Calculated properties

ordered Hf0.5Ti1.5CN (space group R-3m), neutral Hf-on-Ti antisite defect (Hf_Ti) (next to 3 C and 3 N), 32-atom simulation cell by GGA-PBEsol -> density of states within about 0.4 eV of the Fermi level 0.315 states/eV per atom
Ge1 Ni5 Si1 (space group P4/mmm), neutral vacancy on the Ge sublattice (V_Ge), 28-atom simulation cell by r2SCAN meta-GGA -> density of states within about 0.4 eV of the Fermi level 0.989 states/eV per atom
Ba3 Hf2 Mo1 O9 (space group P-3m1), neutral vacancy on the O sublattice (V_O) (next to 1 Hf and 1 Mo), 30-atom simulation cell by GGA-PBEsol -> density of states within about 0.4 eV of the Fermi level 0.202 states/eV per atom, spin polarisation near the Fermi level 43.28 %, net spin moment of the cell 5.527 μB, largest spin moment on one atom 1.440 μB
CrRu8 (space group I4/mmm) by r2SCAN meta-GGA -> density of states within about 0.4 eV of the Fermi level 1.111 states/eV per atom
Ba8 Cu1 Pd3 (space group R-3m), Pd-site Li (Li_Pd), 1 out of 6 by SOGGA -> density of states within about 0.4 eV of the Fermi level 0.877 states/eV per atom
Nb2W2STe7 (space group P3m1), neutral Te interstitial, 36-atom cell by HISS (remark: doubtful: the cell, or its vacuum, may be too small for this result) -> density of states within about 0.4 eV of the Fermi level 0.309 states/eV per atom
Ag2 Ca1 F8 Ir1 (space group P2/m), neutral vacancy on the Ag sublattice (V_Ag), 36-atom simulation cell by GGA-PBEsol -> density of states within about 0.4 eV of the Fermi level 0.489 states/eV per atom, spin polarisation near the Fermi level -37.48 %, net spin moment of the cell 3.91 μB, largest spin moment on one atom 0.544 μB
C6 Hf5 Ti1 (space group P4/mmm), neutral vacancy on the C sublattice (V_C) (site 3 of 4), 48-atom simulation cell by GGA-PBEsol -> density of states within about 0.4 eV of the Fermi level 0.196 states/eV per atom
Ti2ZnN (space group P63/mmc), Au substituting for Ti, 25% Au by HSE06 hybrid DFT -> density of states within about 0.4 eV of the Fermi level 0.248 states/eV per atom
Al3 Ti1 Zr2 (space group P63/mmc), neutral Al-on-Ti antisite defect (Al_Ti), 36-atom simulation cell by r2SCAN meta-GGA -> density of states within about 0.4 eV of the Fermi level 0.726 states/eV per atom
C3 Mo1 Y3 (space group Cmcm) by r2SCAN+rVV10 -> density of states within about 0.4 eV of the Fermi level 0.412 states/eV per atom
Ag1 S6 Ti3 (space group P-31c), neutral Ag-on-Ti antisite defect (Ag_Ti) (site 1 of 2), 40-atom simulation cell by DFT-LDA -> density of states within about 0.4 eV of the Fermi level 0.452 states/eV per atom
Hf4 N1 (space group Cmmm) by WC -> density of states within about 0.4 eV of the Fermi level 0.557 states/eV per atom
Ag1 Ga6 (space group P4/mmm), Ga-site Al (Al_Ga) (12-fold site), 1 out of 24 by r2SCAN+SOC -> density of states within about 0.4 eV of the Fermi level 0.341 states/eV per atom
In6 Mg2 Sr1 (space group Immm) by r2SCAN+D3(BJ) -> density of states within about 0.4 eV of the Fermi level 0.312 states/eV per atom
YMnNi4 (space group F-43m), Ca substituting for Y, 1 in 4 by r2SCAN meta-GGA -> density of states within about 0.4 eV of the Fermi level 0.728 states/eV per atom, spin polarisation near the Fermi level -53.93 %, net spin moment of the cell 23.42 μB, largest spin moment on one atom 4.233 μB